First-principles data

Compound	Symmetry	Case	Method	Result
NbCu<sub>2</sub>	P6<sub>3</sub>/mmc	-	r²SCAN	DOS near E<sub>F</sub> (about ±0.4 eV) 1.049 states/eV per atom
Ti<sub>2</sub>CSi MAX phase	-	Ga substitutional on Si, Ga doping level: 12.5%	mBEEF	DOS near E<sub>F</sub> (about ±0.4 eV) 0.365 states/eV per atom
Y<sub>5</sub>Al<sub>3</sub>C<sub>4</sub>	P4/mbm	B substitutional on C (next to 2 Al), B doping level: 6.25%	BEEF-vdW	DOS near E<sub>F</sub> (about ±0.4 eV) 0.326 states/eV per atom
Fe3Ge	Pm-3m	Sn substituting for Fe, 8.33% Sn	GGA-PBEsol	DOS near E<sub>F</sub> (about ±0.4 eV) 1.030 states/eV per atom; spin polarization ratio near the Fermi energy -23.48 %; total spin magnetic moment of the cell 18.29 Bohr magnetons; maximum local spin moment 2.571 Bohr magnetons